## Ga₃SeS₂ (C2/m)
PET-OMat-S+D3(BJ) (machine-learned potential) results
atomic volume: 22.6 Å³/atom

## HfSnS₄ (C2/m), two-dimensional structure, layer number N = 1
PBE results
calculated band gap Eg: 0.24 eV